Simulation summary

Within transition-state theory on optB88-vdW//r2SCAN+rVV10 (no better than guessing on published processes), the initial uptake of TaCl5 after the inhibitor (dimethylamino)trimethylsilane (100 Pa; a full layer wherever it stays) on W(110) (bare) against a-Si<sub>3</sub>N<sub>4</sub> terminated by NH<sub>2</sub> at 4.3 per nm² and NH at 4.3 per nm² (precursor at 10 Pa) (remark: r2SCAN+rVV10 missed its lab check on sticking probabilities; first steps on ideal surfaces, not a film's selectivity; one patch of a glass that a learned potential made; the slab has a lower form; this approach missed its lab check on selectivity; uptake on W(110) is rough) is found to have a log10(R_W(110)/R_Si<sub>3</sub>N<sub>4</sub>) for uptake at 250 °C of -0.7, a log10(R_W(110)/R_Si<sub>3</sub>N<sub>4</sub>) for uptake at 400 °C of -1.5 and a log10(R_W(110)/R_Si<sub>3</sub>N<sub>4</sub>) for uptake at 550 °C of 0.1.